MgO (Fm-3m), Pt on Mg's site, charge 0, spin 1, about Oh symmetry, nucleus: Mg with 6 O at 2.10 to 2.12 Å, 2.99 Å from the atom with the most spin, mean of 12 alike by PBEsol on HSE06 geometries -> e²qQ/h for ²⁵Mg 1.59 MHz, integrated spin magnetization in the atom's Voronoi volume -0.002 electrons